DFT results

Within hybrid DFT (HSE06), cubic Al1 Co1 Mn2 (F-43m, no. 216) (remark: doubtful: the moment doesn't fit the electron count, so bands are partly filled on this k-mesh) is found to have a calculated highest occupied to lowest unoccupied eigenvalue gap of 0.000 eV and a maximum spin magnetic moment on a single atom of 3.737 μ_B.